Calculated properties

ScAuGe [F$\bar{4}$3m], (110) surface, 8.9-Å-thick slab by r2SCAN => work function φ 4.08 eV
Li$_{2}$AgCd, (110)-oriented film, thickness ~9 Å, Au replacing the outermost Ag atoms by PBEsol => work function φ 3.83 eV
NiAuSn$_{8}$ [C222], (010) surface, 17.5-Å-thick slab by r2SCAN => work function φ 4.18 eV
HfZrS2Te2 [Pm], sheet, 2 layers by PBE+D3(BJ) (remark: doubtful) => work function φ 4.85 eV
AgCuIn$_{4}$ [I422], (100) surface, 10.3-Å-thick slab by PBE+D3(BJ) => work function φ 3.84 eV
NbMo [Cmmm], (100) surface, 12.9-Å-thick slab by PBEsol => work function φ 3.82 eV
ScAgGe, (10$\bar{1}$0)-oriented film, around 8 Å in thickness, indices relative to the ordered structure's axes by PBEsol => work function φ 3.84 eV
HfTiSi$_{2}$, (100)-oriented film, around 7 Å in thickness, indices relative to the ordered structure's axes by PBEsol => work function φ 3.83 eV
titanium disilicide, (001)-oriented film, thickness ~11 Å, V replacing the outermost Ti atoms by PBE => work function φ 3.89 eV
Zr$_{3}$Ga$_{2}$ [P4/mbm], (100) surface, 10.9-Å-thick slab by PBEsol => work function φ 3.75 eV
RhAuPb$_{4}$ [I422], (100) surface, 13.9-Å-thick slab by PBE => work function φ 3.71 eV
NiAg$_{2}$Cu$_{2}$Al$_{5}$ [Cm], (010) surface, 4.1-Å-thick slab by r2SCAN => work function φ 4.51 eV
ScNbGa$_{2}$ [P4/mmm], (110) surface, 10.2-Å-thick slab by PBEsol => work function φ 3.76 eV
TiMo, (001) film, about 10 Å thick ({211} on the underlying cubic axes), with Hf for the outermost Ti by PW91 => work function φ 3.37 eV
Pd [Fm-3m], (110) surface, 8.4 Å film by PBE => work function φ 4.78 eV; vs experiment: work function 5.07 eV (single crystal, (110) face, recommended from several methods)
Ni2CuZn3 [P4/mmm], (110) surface, 7.6 Å film by BLYP => work function φ 4.25 eV
manganese antimonide, (11$\bar{2}$0)-oriented film, thickness ~8 Å, Pt replacing the outermost Mn atoms by r2SCAN (remark: doubtful) => work function φ 4.98 eV
PbGeCTe [P3m1], 2D sheet, number of layers: 2 by PBE (remark: doubtful) => work function φ 4.10 eV
AuGaAl, (110)-oriented film, thickness ~11 Å, Sn replacing the outermost Al atoms by r²SCAN+rVV10 => work function φ 4.44 eV
δ′-LiAl3 [Pm-3m], (111) surface, 20.9 Å film by PBE+D3(BJ) => work function φ 3.95 eV
Hf$_{2}$Te$_{3}$S$_{3}$, 2D sheet by PBE (remark: doubtful) => work function φ 4.69 eV
titanium mononitride, (110) surface, 8.9-Å-thick slab by PBE => work function φ 3.04 eV; vs experiment: TiN (Fm-3m): work function 3.9 eV (device electrode)
AuCuAl4 [I422], (100) surface, 12.3 Å film by PBEsol => work function φ 4.44 eV
niobium mononitride, (10$\bar{1}$0)-oriented film, thickness ~8 Å, Hf replacing the outermost Nb atoms by PBE => work function φ 3.86 eV
CuSi$_{2}$P$_{3}$ [P3m1], (11$\bar{2}$0) surface, 7.5-Å-thick slab by LDA => work function φ 4.87 eV
Hg2AsI [R3m], sheet, 2 layers by LDA (remark: doubtful) => work function φ 4.11 eV
Mo$_{2}$Cr [I4/mmm], (110) surface, 4.3-Å-thick slab by PBEsol (remark: doubtful) => work function φ 4.25 eV
delafossite PtCoO$_{2}$, (11$\bar{2}$0) surface, 8.4-Å-thick slab by LDA => work function φ 4.81 eV
HfLiGa [P$\bar{6}$m2], (11$\bar{2}$0) surface, 8.8-Å-thick slab by PBE => work function φ 3.97 eV
CoNiGeSi [P2$_{1}$/m], (001) surface, 11.7-Å-thick slab by PBE => work function φ 4.41 eV
Ni$_{3}$Sn$_{4}$ [C2/m], (001) surface, 15.0-Å-thick slab by PBEsol => work function φ 4.38 eV
titanium monosilicide [Cmmm], (100) surface, 10.9-Å-thick slab by PBE => work function φ 3.87 eV